Simulation summary

1. TiNb2Si2C5 (space group R3m): r²SCAN formation energy -0.07 eV per atom
2. TeAsBr (space group P6$_{3}$mc, no. 186): MACE-MPA-0+D3(BJ) (machine-learned potential) formation energy -0.33 eV per atom